Calculated properties

[PBEsol on HSE06 geometries] monoclinic hafnium oxide in #14, Hf-site Sr next to an interstitial H atom (Sr_Hf–H_i), charge 0, spin 1/2, about C1 symmetry, nucleus: Sr with 7 O at 2.30 to 2.49 Å and 1 H at 2.75 Å, part of the defect, 2.36 Å from the atom with the most spin (remark: this charge is never the stable one; the isotropic part lacks core polarization): isotropic ⁸⁷Sr hyperfine coupling a = -14.7 MHz, axial ⁸⁷Sr hyperfine coupling b (A∥ = a + 2b) = -6.04 MHz
[HSE06] antiferrodistortive strontium titanate, Ti-site Pt (Pt_Ti), charge +1, spin 1/2, about C1 symmetry, nucleus: Sr with 12 O at 2.64 to 2.86 Å, 3.38 Å from the atom with the most spin (remark: some of the distortion may be the host's own; the isotropic part lacks core polarization): isotropic ⁸⁷Sr hyperfine coupling a = -0.86 MHz, axial ⁸⁷Sr hyperfine coupling b (A∥ = a + 2b) = -0.38 MHz